Calculated properties

| formula | functional | result |
|---|---|---|
| AlₓGa₁₋ₓN (x = 0.3125)/AlₓGa₁₋ₓN (x = 0.875) heterojunction, (0001) orientation, at the in-plane lattice constant of GaN | HSE06 + spin-orbit coupling | conduction-band edge of the second layer above that of the first layer 0.764 eV; computed band gap of the first layer 3.795 eV; computed band gap of the second layer 4.799 eV |
| GaSb/In₀.₉₃₇₅Al₀.₀₆₂₅As₀.₇₅Sb₀.₂₅ heterojunction, (001) orientation, at the in-plane lattice constant of AlSb | HSE06 + spin-orbit coupling | conduction-band edge of the second layer above that of the first layer -0.696 eV; valence-band edge of the first layer above that of the second layer 0.394 eV; computed band gap of the first layer 0.466 eV; computed band gap of the second layer 0.163 eV |
| AlₓGa₁₋ₓSb (x = 0.375)/InₓGa₁₋ₓAs (x = 0.75) heterojunction, (001) orientation, at the in-plane lattice constant of In₀.₆₈₇₅Ga₀.₃₁₂₅As | HSE06 + spin-orbit coupling | conduction-band edge of the second layer above that of the first layer -1.118 eV; valence-band edge of the first layer above that of the second layer 0.593 eV; computed band gap of the first layer 0.956 eV; computed band gap of the second layer 0.431 eV |
| β-AlₓIn₁₋ₓGaO₃ (x = 0.75)/β-AlGaO₃ heterojunction, (2̄01) orientation, at the in-plane lattice constant of β-Ga₂O₃ | a dielectric-dependent hybrid + spin-orbit coupling | conduction-band edge of the second layer above that of the first layer 0.289 eV; computed band gap of the first layer 5.527 eV; computed band gap of the second layer 6.054 eV |